Simulation summary

transition-state theory on r²SCAN+rVV10 predicts that HfCl4 adsorbed on a full inhibitor layer of phenylphosphonic acid (bound by PhPO3H2 → PC6H6O3* + ½ H2; 4.7 per nm²) on bare copper(111) (surface cell area 1.48 nm², p = 10 Pa) (remark: not checked against measurements; with estimated vibrations) has a log10 θ$_{mol}$,eq (fractional, non-reactive) at 250 °C of -9.2.

transition-state theory on optB88-vdW//r²SCAN+rVV10 predicts that tricarbonyl(trimethylenemethane)ruthenium adsorbed on a full inhibitor layer of benzoic acid (bound by PhCOOH + OH* → C7H5O2* + H2O; 3.4 per nm²) on amorphous SiO$_{2}$ film surface with an areal OH density of 4.1/nm² (surface cell area 1.45 nm², p = 10 Pa) (remark: not checked against measurements; one patch of a glass that a learned potential made; the slab has a lower form; with estimated vibrations) has a log10 θ$_{mol}$,eq (fractional, non-reactive) at 250 °C of -6.9.

transition-state theory on r²SCAN+rVV10 gives MoCl5 adsorbed on a full inhibitor layer of iodoethane (bound by EtI → C2H5* + I*; 1.7 per nm²) on clean TiN(100) (surface cell area 1.78 nm², p = 10 Pa) (remark: not checked against measurements; its electronic state is in doubt; the inhibitors move aside, over an unknown barrier; with estimated vibrations) a log10 θ$_{mol}$,eq (fractional, non-reactive) at 400 °C of 0.0.

transition-state theory on rev-vdW-DF2//r²SCAN+rVV10 gives tetrakis(dimethylamido)hafnium adsorbed on a full inhibitor layer of butanethiol (bound by BuSH → C4H9S* + ½ H2; 5.3 per nm²) on (110) face of tungsten with a half monolayer of atomic oxygen adsorbed in threefold hollow positions (2×1 periodicity) (surface cell area 1.70 nm², p = 10 Pa) (remark: not checked against measurements; with estimated vibrations) a log10 θ$_{mol}$,eq (fractional, non-reactive) at 250 °C of -11.2.

transition-state theory on optB88-vdW//r²SCAN+rVV10 predicts that tetrakis(dimethylamido)hafnium adsorbed on a full inhibitor layer of benzotriazole (bound by benzotriazole + OH* → C6H4N3* + H2O; 4.2 per nm²) on amorphous HfO2 with 6.7 OH per nm² (1.19 nm² cell, gas at 10 Pa) (remark: not checked against measurements; one patch of a glass that a learned potential made; with estimated vibrations) has a log10 θ$_{mol}$,eq (fractional, non-reactive) at 250 °C of -5.6.

transition-state theory on optB88-vdW//r²SCAN+rVV10 predicts that tricarbonyl(trimethylenemethane)ruthenium adsorbed on a full inhibitor layer of imidazole (bound by imidazole → C3H3N2* + ½ H2; 4.4 per nm²), less one molecule per cell, on bare Ru(0001) (1.57 nm² cell, gas at 10 Pa) (remark: not checked against measurements; with estimated vibrations) has a log10 θ$_{mol}$,eq (fractional, non-reactive) at 250 °C of -6.0.